Calculated properties

With transition-state theory on r2SCAN+rVV10 with PBEsol's prefactor, we obtain for a single Mo adatom at a close-packed step, with Ni in every second site of its edge, of Mo(110) (remark: this method missed its lab check on barriers; the adatom is metastable, as it's lower once it enters or rearranges the surface; the slab's magnetism may be an artefact; the added element's arrangement is assumed) a rate per path of hopping on the terrace (25 °C) of 17 s⁻¹, a rate per path of hopping on the terrace (100 °C) of 2900 s⁻¹, a rate per path of hopping on the terrace (250 °C) of 1e+06 s⁻¹ and a rate per path of hopping on the terrace (400 °C) of 2.6e+07 s⁻¹.
With transition-state theory on PBEsol, we obtain for an isolated Rh adatom at an Ge-alloyed B-type step edge on Rh(111) (Ge in alternate edge sites) (remark: the same calculation in r2SCAN+rVV10 missed its lab check on barriers; the adatom is metastable, as it's lower once it enters or rearranges the surface; the added element's arrangement is assumed) a rate per path of hopping on the terrace (25 °C) of 1.1e+09 s⁻¹, a rate per path of hopping on the terrace (100 °C) of 5e+09 s⁻¹, a rate per path of hopping on the terrace (250 °C) of 2.8e+10 s⁻¹ and a rate per path of hopping on the terrace (400 °C) of 7.4e+10 s⁻¹.
With transition-state theory on PBEsol, we obtain for a single Cu adatom at an A step (with a square microfacet), with W in every second site of its edge, of Cu(111) (remark: the same calculation in r2SCAN+rVV10 missed its lab check on barriers; the added element's arrangement is assumed; only a scale, as the barrier is under 3 kT) a rate per path of hopping on the terrace (250 °C) of 2.1e+11 s⁻¹ and a rate per path of hopping on the terrace (400 °C) of 3.6e+11 s⁻¹.
With transition-state theory on RPBE with r2SCAN+rVV10's prefactor, we obtain for an isolated Al adatom at an Si-alloyed A-type step edge on Al(111) (Si in alternate edge sites) (remark: the same calculation in r2SCAN+rVV10 missed its lab check on barriers; the adatom is metastable, as it's lower once it enters or rearranges the surface; the added element's arrangement is assumed; only a scale, as the barrier is under 3 kT) a rate per path of hopping on the terrace (25 °C) of 3.9e+11 s⁻¹, a rate per path of hopping on the terrace (100 °C) of 6e+11 s⁻¹, a rate per path of hopping on the terrace (250 °C) of 9.7e+11 s⁻¹ and a rate per path of hopping on the terrace (400 °C) of 1.3e+12 s⁻¹.
Calculations on Ir/Ir(100), single adatom at a close-packed step with transition-state theory on r2SCAN+rVV10 (remark: this method missed its lab check on barriers) yield a rate per path of hopping on the terrace (25 °C) of 4.5e-08 s⁻¹, a rate per path of hopping on the terrace (100 °C) of 0.00039 s⁻¹, a rate per path of hopping on the terrace (250 °C) of 12 s⁻¹ and a rate per path of hopping on the terrace (400 °C) of 3800 s⁻¹.
With transition-state theory on r2SCAN+rVV10, we obtain for a single Ru adatom at a close-packed step of W(110) (remark: this method missed its lab check on barriers; the slab's magnetism may be an artefact) a rate per path of hopping on the terrace (25 °C) of 0.00015 s⁻¹, a rate per path of hopping on the terrace (100 °C) of 0.25 s⁻¹, a rate per path of hopping on the terrace (250 °C) of 1300 s⁻¹ and a rate per path of hopping on the terrace (400 °C) of 140000 s⁻¹.